Calculated properties

With ωB97M-V//r2SCAN+rVV10, we obtain for trihydrido(trimethylamine)aluminium adsorbed on a-SiO2 with a surface OH coverage of 4.1 per nm² (A = 1.45 nm² per cell) (remark: not checked against measurements; one patch of a glass that a learned potential made; the slab has a lower form) an adsorption energy of the intact molecule, negative when bound of -1.14 eV.
Calculations on HfCl4 adsorbed on a full inhibitor layer of butanethiol (bound by BuSH + NH2* → C4H9S* + NH3; 3.8 per nm²), less one molecule per cell, on aminated m-HfO2(001) (3.8 μ-NH2 and 3.8 μ-OH per nm²) (A = 1.06 nm² per cell) with ωB97M-V//r2SCAN+rVV10 (remark: not checked against measurements; the slab has a lower form) yield an adsorption energy of the intact molecule, negative when bound of -2.37 eV.
With optB88-vdW//r2SCAN+rVV10, we obtain for trichloro(cyclopentadienyl)hafnium adsorbed on a full inhibitor layer of butanethiol (bound by BuSH → C4H9S* + ½ H2; 6.1 per nm²) on bare W(110) (1.48 nm² cell) (remark: not checked against measurements) an adsorption energy of the intact molecule, negative when bound of -0.44 eV.
With r2SCAN+rVV10, we obtain for Mo(CO)6 adsorbed on a full inhibitor layer of acetic acid (bound by AcOH → C2H3O2* + ½ H2; 5.6 per nm²) on bare TiN(100) (1.78 nm² cell) (remark: not checked against measurements) an adsorption energy of the intact molecule, negative when bound of -0.50 eV.
Calculations on MoCl5 adsorbed on a full inhibitor layer of (dimethylamino)trimethylsilane (bound by SiMe3(NMe2) → SiC3H9* + C2H6N*; 1.1 per nm²), less one molecule per cell, on 0.25 ML O(hcp)/Ru(0001) in the (2×2) phase (A = 1.76 nm² per cell) with r2SCAN+rVV10 (remark: not checked against measurements) yield an adsorption energy of the intact molecule, negative when bound of -4.69 eV.
Calculations on TiI4 adsorbed on a full inhibitor layer of aniline (bound by aniline → C6H6N* + ½ H2; 5.4 per nm²), less one molecule per cell, on clean (111) facet of Cu (A = 1.48 nm² per cell) with rev-vdW-DF2//r2SCAN+rVV10 (remark: not checked against measurements) yield an adsorption energy of the intact molecule, negative when bound of -0.44 eV.
With r2SCAN+rVV10, we obtain for MoOF4 adsorbed on a full inhibitor layer of acetic acid (bound by AcOH → C2H3O* + O* + ½ H2; 3.9 per nm²) on bare Mo(110) (1.54 nm² cell) (remark: not checked against measurements) an adsorption energy of the intact molecule, negative when bound of -1.98 eV.